ZnO(0001) (wurtzite, hydroxylated, 5.6 bridging OH/nm²), surface Zn atom (bonded to 5 O; 1.1 Å below the adsorbate-free surface's top heavy atom; one of 2 alike) beside intact adsorbed aniline, surface concentration Γ = 0.92 nm⁻² | r2SCAN on r2SCAN+rVV10 geometries (remark: the slab has an unscreened polarization field; a bond of the surface opens) | ground-state QTAIM charge of Zn: 1.32 e | Q_Bader of Zn (final state, incl. core-hole charge): 1.91 e
Zn adatom on substrate-free graphene with a nanopore of four missing atoms (one C and its three nearest neighbours), relaxed adsorption geometry | r2SCAN+rVV10 | atoms-in-molecules (AIM) charge on Zn: 0.03 e | Hirshfeld-partitioned spin magnetization on Zn: 0.01 Bohr magnetons | net spin magnetization: 0.99 Bohr magnetons | minimum Zn–C distance: 3.64 angstrom
hydroxylated α-Al2O3(0001) surface with 15.3 bridging OH groups per nm², Zn atom (in C2H5Zn; bonded to C, and to 3 O of the surface) of the adsorbed product of the step O-H* + ZnEt2 → O-ZnEt* + C2H6, surface concentration Γ = 0.73 nm⁻² | r2SCAN on r2SCAN+rVV10 geometries (remark: the product may have lower forms) | ground-state QTAIM charge of Zn: 1.03 e | Q_Bader of Zn (final state, incl. core-hole charge): 1.61 e | ΔN_Bader of the adsorbate (core-hole state minus ground state, overestimates charge transfer): 0.21
bare amorphous InGaZnO4, surface Zn atom (bonded to 3 O, and to N of the adsorbate; 1.6 Å below the adsorbate-free surface's top heavy atom) beside intact adsorbed HNMe2, coverage 0.86 per nm² | r2SCAN on r2SCAN+rVV10 geometries (remark: one small patch, and a learned potential made the glass) | ground-state QTAIM charge of Zn: 1.27 e | Q_Bader of Zn (final state, incl. core-hole charge): 1.86 e
WN (tungsten mononitride) (space group No. 221), Zn_i diffusion | r²SCAN | Bader charge on Zn at the saddle point: -0.17 e | magnetic moment of Zn at the transition state: 0.0 Bohr magnetons | transition-state relaxation volume: 16.4 Å^3 | minimum Zn-W distance at the transition state: 2.34 angstrom | minimum Zn-N distance at the transition state: 2.87 angstrom
Cu (space group Fm-3m), cleavage through a sheet of Zn on Cu sites in the (111) plane, 4.52 Zn per nm² or 1 per 4 primitive cells of the plane, neutral cell, cut between atomic planes 2.06 Å apart, with Zn in the crystal before cleaving | r²SCAN | partial charge on zinc from Bader analysis: 0.27 e | minimum Zn-Cu distance: 2.527 angstrom | expansion perpendicular to the sheet: 0.06 angstrom
an extra Zn atom in amorphous SiO2, charge 0, mean over cells' lowest sites | r²SCAN (remark: a learned potential made the glass) | atoms-in-molecules (AIM) charge on Zn: 0.08 e | net spin magnetization: 0 Bohr magnetons
BN (space group F-43m), Zn on B's site at the intrinsic stacking fault on (111), charge -1 | r²SCAN | Bader charge on Zn at the site closest to the fault plane: 1.16 e | d_min(Zn–X) at the site nearest the fault plane, X = any neighboring atom: 1.815 angstrom | net atomic charge of Zn from Bader analysis, far from the fault: 1.14 e | shortest bond length of Zn in the bulk-like region away from the fault: 1.814 angstrom
single Zn adatom on a free-standing pristine 1H-TaS2 monolayer, relaxed adsorption geometry | rev-vdW-DF2 | atoms-in-molecules (AIM) charge on Zn: 0.79 e | Hirshfeld-partitioned spin magnetization on Zn: 0.00 Bohr magnetons | net spin magnetization: 0 Bohr magnetons | minimum Zn–S distance: 2.31 angstrom | minimum Zn–Ta distance: 2.87 angstrom
one zinc atom on an unsupported GaSe monolayer with one selenium vacancy on the upper side, adsorbed from above | r2SCAN+rVV10 | atoms-in-molecules (AIM) charge on Zn: 0.01 e | Hirshfeld-partitioned spin magnetization on Zn: 0.00 Bohr magnetons | net spin magnetization: 0 Bohr magnetons | minimum Zn–Ga distance: 3.73 angstrom
Zn atom occupying an Ta site in amorphous TaC, site average | r²SCAN (remark: a learned potential made the glass) | atoms-in-molecules (AIM) charge on Zn: 0.61 e | V_B(Zn): 12.2 Å^3 | atomic magnetic moment of Zn: 0.0 Bohr magnetons | shortest Zn–X distance (X = any atom): 2.13 angstrom
one Zn atom on free-standing pristine monolayer 1T-PtSe2, where it lands | r2SCAN+rVV10 | atoms-in-molecules (AIM) charge on Zn: 0.49 e | Hirshfeld-partitioned spin magnetization on Zn: 0.00 Bohr magnetons | net spin magnetization: 0 Bohr magnetons | minimum Zn–Se distance: 2.55 angstrom
GaAs (gallium arsenide) (space group No. 216), Zn solute atom at an Ga lattice site, coherent TB on (111),, ortho-twin, in the -1 charge state | r2SCAN (VASP) | Bader charge on Zn at the site closest to the fault plane: 0.6 e | distance from Zn on the site closest to the fault plane to its nearest As neighbor: 2.439 angstrom | distance of the Zn atom from its nominal position when occupying the site nearest the fault plane: 0.01 angstrom | net atomic charge of Zn from Bader analysis, far from the fault: 0.5 e | d_min(Zn–As) far from the fault: 2.435 angstrom | off-center displacement of Zn far from the fault: 0.00 angstrom